Computed values

ordered AuAlS0.5Se1.5 [C2] by GGA-PBEsol → bulk modulus 40 GPa
Rb2MgZnSTe2 [Cm] by GGA-PBEsol → bulk modulus 21 GPa
YScCTe [P63mc] by GGA-PBEsol → bulk modulus 100 GPa
AgMgBi [C2/m] by GGA-PBEsol → bulk modulus 49 GPa